We ran r²SCAN+rVV10 on a RuAl(110)/Pca2_1-Hf0.5Zr0.5O2(001)/RuAl(110) heterostructure under short-circuit boundary conditions (6 cation planes thick, ordered alloy, CsCl-type RuAl strained to fit the film, abrupt single-domain model, polarization counted from cubic fluorite, at the interface that the polarization points toward) (remark: not checked against measurements; the film reconstructed here) and found that its number of contacts from film Zr to electrode Al, normalized by interface area is 6.3 per nm², its shortest distance from a film zirconium atom to an electrode aluminum atom is 2.79 Å, its avg. contact length, film Zr to electrode Al is 3.04 Å, its number of contacts from film Hf to electrode Al, normalized by interface area is 6.3 per nm², its shortest distance from a film hafnium atom to an electrode aluminum atom is 2.81 Å and its avg. contact length, film Hf to electrode Al is 3.18 Å.